Computed values

Ge2Si (space group I-4m2) | MACE-MPA-0 (machine-learned potential) (remark: without LO-TO splitting) | ω_max(Γ): 335 1/cm
TaTiSi (space group F-43m) | MACE-MPA-0 (machine-learned potential) (remark: without LO-TO splitting) | ω_max(Γ): 310 1/cm
L12 NbRu3, 7.5 GPa | MACE-MPA-0 (machine-learned potential) (remark: without LO-TO splitting) | ω_max(Γ): 180 1/cm
trigonal germanium carbide (GeC) (space group P3m1) | r2SCAN (remark: without LO-TO splitting) | ω_max(Γ): 785 1/cm
tetragonal InAlSb2 (space group P-4m2), 8 GPa | WC (remark: without LO-TO splitting) | ω_max(Γ): 353 1/cm
tetragonal MoNbN2 (space group P4/mmm) | PBEsol (remark: without LO-TO splitting) | ω_max(Γ): 465 1/cm
cubic InCrF4 (space group P-43m) | CHGNet 0.3.0 (machine-learned potential) (remark: without LO-TO splitting) | ω_max(Γ): 332 1/cm
monoclinic Zr2TiN3 (space group P21/m) | SevenNet-0 (machine-learned potential) (remark: without LO-TO splitting) | ω_max(Γ): 517 1/cm
Al2AsSb (space group P3m1) | optB88-vdW (remark: without LO-TO splitting) | ω_max(Γ): 347 1/cm
orthorhombic SnSi3CGe3 (space group Pmm2) | GFN1-xTB (tight binding) (remark: without LO-TO splitting) | ω_max(Γ): 538 1/cm
hexagonal manganese diboride (MnB2) (space group P6/mmm) | PBEsol (remark: not the ground state; without LO-TO splitting) | ω_max(Γ): 877 1/cm
Al4GeO8 (space group C2/m) | SevenNet-l3i5+D3(BJ) (machine-learned potential) (remark: without LO-TO splitting) | ω_max(Γ): 874 1/cm
trigonal CdHgSeTe (space group P3m1), uniaxial [0001] strain of -1% | PET-OMAD-S (machine-learned potential) (remark: without LO-TO splitting) | ω_max(Γ): 161 1/cm
rhombohedral PbSnAs2 (space group R3m) | PBE+D3(BJ) (remark: without LO-TO splitting) | ω_max(Γ): 246 1/cm
rhombohedral MgIrAs2 (space group R3m) | PET-OMat-S (machine-learned potential) (remark: without LO-TO splitting) | ω_max(Γ): 254 1/cm
fluorite-type Al2Cu (space group Fm-3m), under biaxial strain of +3% in the (001) plane, other dimensions fixed | PBEsol (remark: without LO-TO splitting) | ω_max(Γ): 280 1/cm